DFT results

WC gives Ir₃Nb in P6₃/mmc a density of electronic states g(E) within roughly 0.2 eV on either side of the Fermi level of 0.356 states/eV per atom.
hybrid DFT (HSE06) predicts that YTiSb in P4/nmm has a density of electronic states g(E) within roughly 0.2 eV on either side of the Fermi level of 0.618 states/eV per atom.
DFT (PBEsol) predicts that GeHf₂ in I4/mcm (+1% uniaxial strain along [110], other dimensions held) has a density of electronic states g(E) within roughly 0.2 eV on either side of the Fermi level of 0.383 states/eV per atom, a ΔE vs. the undeformed cell of 1.511 meV per atom and a uniaxial stress σ (positive in tension) of 2.504 GPa.
DFT (LDA) gives MgRu2Al3 in P4/mmm a density of electronic states g(E) within roughly 0.2 eV on either side of the Fermi level of 0.232 states/eV per atom.